DFT results

PBEsol with spin–orbit coupling + Landauer transport gives the asymmetric 48.9° grain boundary (1 -4 0)/(-10 -2 7) (Σ51) in fluorite PtAl2 (remark: the same calculation in r2SCAN missed its lab check on pure metals' clean boundaries) a specific resistance of 1.10 fΩ m², a mean electron reflection probability (incident from the (1 -4 0) grain) of 48.8 %, a mean electron reflection probability (incident from the (-10 -2 7) grain) of 48.6 % and a Landauer conductance per area of 0.4435 ×10¹⁵ S/m².
LAK + Landauer transport gives the bcc Mo(110) / AlAu2-terminated P21/m AuAl(101) junction (layers listed bottom to top, 13:3 commensurate supercell, up to 1.7% strain, close-packed directions misaligned by 6° between successive crystals) (remark: the same calculation in r2SCAN missed its lab check on sharp joins of pure metals; an idealized interface; a layer is distorted or partly rebuilt; a lower structure may exist) a specific resistance of 2.70 fΩ m².
PBEsol + Landauer transport predicts that the (33-65) twin boundary in WC-type TaN (remark: the same calculation in r2SCAN missed its lab check on pure metals' clean boundaries; a lower structure may exist; sensitive to the cell, as the crystal has few channels; its magnetic state is unsure) has a specific resistance of 46.3 fΩ m², a mean electron reflection probability of 65.3 % and a Landauer conductance per area of 0.01411 ×10¹⁵ S/m².